Crystal  Symmetry  Case  Method  Result  experiment
In3B3N5As  P3m1  -  rev-vdW-DF2  ρ 6.214 g/cc; nearest-neighbor distance averaged over all atoms 1.829 Å; a-axis length 2.935 Å; c-axis lattice parameter 18.70 Å; average distance from the In site to the atoms in its nearest-neighbour shell 2.092 Å  -
SbGe₂BiSe₅  P3m1, no. 156  -  rev-vdW-DF2  ρ 6.197 g/cc; nearest-neighbor distance averaged over all atoms 2.772 Å; a-axis length 4.012 Å; c-axis lattice parameter 16.75 Å; ⟨dNN⟩ (Sb site, 6-fold coordination) 2.907 Å  -
BeTe  F4̄3m, no. 216  -  GGA-PBE  ρ 4.981 g/cc; nearest-neighbor distance averaged over all atoms 2.455 Å; a-axis length 5.669 Å; ⟨dNN⟩ (Be site, 4-fold coordination) 2.455 Å  density 5.09 g/cm³, a = 5.626 Å (sphalerite, 298 K)
In2MgPb  P63/mmc  -  GGA-PBEsol  ρ 6.896 g/cc; nearest-neighbor distance averaged over all atoms 3.078 Å; a-axis length 5.119 Å; c-axis lattice parameter 9.787 Å; ⟨dNN⟩ (In site, 11-fold coordination) 3.361 Å  -
L10 NiFe  P4/mmm, no. 123  input structure in space group P4/mmm  GGA-PBEsol  ρ 8.843 g/cc; nearest-neighbor distance averaged over all atoms 2.467 Å; a-axis length 2.467 Å; c-axis lattice parameter 3.533 Å; shortest distance between nickel and a neighbouring atom 2.467 Å  a = 2.533, c = 3.582 Å (tetrataenite, X-ray diffraction); NiFe (tetrataenite, P4/mmm): density 8.28 g/cm³
chalcopyrite AgAlS₂  -  -  GGA-PBE  ρ 3.820 g/cc; nearest-neighbor distance averaged over all atoms 2.351 Å; a-axis length 5.740 Å; c-axis lattice parameter 10.50 Å; ⟨dNN⟩ (S site, 4-fold coordination) 2.425 Å  density 3.94 g/cm³ (chalcopyrite), a = 5.707, c = 10.28 Å (chalcopyrite, 298 K)
In₂Ga₂PBi₃  Pmm2, no. 25  -  GGA-PBEsol  ρ 6.819 g/cc; nearest-neighbor distance averaged over all atoms 2.618 Å; a-axis length 4.437 Å; lattice constant b 8.897 Å; c-axis lattice parameter 6.336 Å; average distance from the Ga site to the atoms in its nearest-neighbour shell 2.402 Å  -
SrBaTi₂O₆  Fm3̄m, no. 225  -  GGA-PBE  ρ 5.455 g/cc; nearest-neighbor distance averaged over all atoms 2.159 Å; a-axis length 7.976 Å; ⟨dNN⟩ (Ba site, 12-fold coordination) 2.820 Å  -
V₂S₅  P2/m, no. 10  external pressure of 1.5 GPa  GGA-PBE  ρ 2.890 g/cc; nearest-neighbor distance averaged over all atoms 2.253 Å; shortest distance between vanadium and a neighbouring atom 2.195 Å  V2S5 (phase not stated) at ambient pressure: density 3 g/cm³ (specific gravity)
CrNbO4  Imm2  -  GGA-PBE  ρ 3.245 g/cc; nearest-neighbor distance averaged over all atoms 1.884 Å; a-axis length 3.889 Å; lattice constant b 5.807 Å; c-axis lattice parameter 9.468 Å; ⟨dNN⟩ (Cr site, 5-fold coordination) 1.940 Å  -
Sr₂HfPbO₆  Fm3̄m, no. 225  -  r²SCAN  ρ 7.547 g/cc; nearest-neighbor distance averaged over all atoms 2.230 Å; a-axis length 8.331 Å; ⟨dNN⟩ (Pb site, 6-fold coordination) 2.125 Å  -
ScGa₃C₃  P6₃/mmc, no. 194  -  GGA-PBE  ρ 5.584 g/cc; nearest-neighbor distance averaged over all atoms 2.101 Å; a-axis length 3.391 Å; c-axis lattice parameter 17.33 Å; average distance from the Ga site to the atoms in its nearest-neighbour shell 2.073 Å  -